{"formula": "AgCsTe3Zr", "sg": "P2_1/m, No. 11", "xc": "r²SCAN+rVV10", "bulk modulus B_0 [GPa]": 26}
{"formula": "HgN2Ti3", "sg": "P6_3/mmc, No. 194", "xc": "r²SCAN", "bulk modulus B_0 [GPa]": 183}